Task: estimate the PBEsol result for the (100) surface of ZrTiSb<sub>2</sub> (P2<sub>1</sub>, monoclinic) (11.0 Å film).
Answer: surface energy 1.33 J m⁻²

Task: estimate the SevenNet-0 (machine-learned potential) result for the (11-20) surface of Cr<sub>2</sub>InCl<sub>6</sub> (P-31m, trigonal) (9.3 Å film).
Answer: surface energy 0.18 J m⁻²

Q: What does PET-MAD-S 1.6 (machine-learned potential) give for the (100) surface of TiNb<sub>5</sub> (Cmmm, orthorhombic) (4.6 Å film)?
A: The surface energy is 2.21 J m⁻².

Q: What does PBEsol give for the (11-20) surface of CsGaBiH (P3m1, trigonal) (13.6 Å film)?
A: The surface energy is 0.34 J m⁻².

Task: estimate the r2SCAN result for the (110) surface of Hf<sub>2</sub>PdCu (P4/mmm, tetragonal) (6.9 Å film).
Answer: surface energy 1.83 J m⁻²

Task: estimate the HSE12s result for the (11-20) surface of In<sub>5</sub>AsSb<sub>4</sub> (R-3m, rhombohedral) (8.4 Å film) (remark: doubtful: it includes the strain energy of another functional's geometry).
Answer: surface energy 0.42 J m⁻²

Task: estimate the r²SCAN+D4 result for the (100) surface of CaMgP (I4/mmm) (6.1 Å film).
Answer: surface energy 1.11 J m⁻²

Task: estimate the BEEF-vdW result for the (010) surface of Y<sub>6</sub>Bi<sub>3</sub>TeSe<sub>2</sub> (C2/m, monoclinic) (19.2 Å film) (remark: doubtful: it includes the strain energy of another functional's geometry).
Answer: surface energy 0.90 J m⁻²

Q: What does MACE-MPA-0 (machine-learned potential) give for the (100) surface of PtGeS (Pca21) (11.7 Å film)?
A: The surface energy is 0.85 J m⁻².

Task: estimate the HISS result for the (100) surface of HfTaSi (P4/nmm, tetragonal) (7.6 Å film) (remark: doubtful: it includes the strain energy of another functional's geometry).
Answer: surface energy 2.81 J m⁻²

Task: estimate the PBEsol result for the (010) surface of La<sub>6</sub>Ru<sub>2</sub>Zn (C2/m, monoclinic) (7.8 Å film).
Answer: surface energy 0.87 J m⁻²

Task: estimate the AM05 result for the (10-10) surface of ZrNi<sub>3</sub>Zn<sub>2</sub> (P-3m1, trigonal) (7.2 Å film) (remark: doubtful: it includes the strain energy of another functional's geometry).
Answer: surface energy 2.35 J m⁻²

Q: What does HSE06 give for the (100) surface of W<sub>2</sub>B<sub>3</sub> (Imm2, orthorhombic) (4.5 Å film) (remark: doubtful: it includes the strain energy of another functional's geometry)?
A: The surface energy is 3.81 J m⁻².

Q: What does HSE06 give for the (110) surface of W5RuPt4 (P4/mmm) (7.7 Å film) (remark: doubtful: it includes the strain energy of another functional's geometry)?
A: The surface energy is 3.05 J m⁻².

Task: estimate the HSE06 result for the (100) surface of FrLiZnPo<sub>2</sub> (I-4m2, tetragonal) (6.8 Å film).
Answer: surface energy 0.29 J m⁻²

Q: What does PBEsol give for the (11-20) surface of Ti<sub>2</sub>PtCuAl<sub>2</sub> (P-6m2, hexagonal) (4.3 Å film)?
A: The surface energy is 1.91 J m⁻².